Calculated properties

r2SCAN gives ZrWN2 [No. 166] a density of states N(E) averaged over approximately EF ± 0.2 eV of 0.453 states/eV per atom and a ⟨vF⟩ of 6.181 10⁵ m/s. SevenNet-0 (machine-learned potential) predicts that AlIn2GaO6 [R3] (remark: without LO-TO splitting) has a highest Γ-point phonon frequency of 622 cm^-1. PBEsol predicts that Si5C [No. 119] (-1% uniaxial strain parallel to [001]) has a cell volume per atom of 16.3 Å3/atom. PBE gives Li2TiWO6 [No. 146] a cell volume per atom of 10.3 Å3/atom. Experimentally, WTe2 (orthorhombic, Pmn21) has a density of 9.51 g/cm³. rev-vdW-DF2 predicts that 2H-tungsten(IV) telluride has a theoretical density of 9.541 g cm⁻³, an average nearest-neighbor distance of 2.737 Å, a unit cell dimension a of 3.536 Å, a unit-cell edge length c of 14.12 Å and an average distance from the Te site to its 3 nearest neighbors of 2.737 Å. r2SCAN predicts that ordered K0.5Na0.5Mn2O4 [No. 59] has a calculated gap between occupied and unoccupied bands at the sampled k-points (may overestimate the band gap, reported as 0 below 0.1 eV) of 0.44 eV. PBEsol predicts that Ga2Al2SnO8 [No. 12] has an incompressibility of 163 GPa. PBE0 predicts that CrAuO2 [No. 166] (at 10 GPa) has a maximum spin magnetic moment on a single atom of 2.426 μB.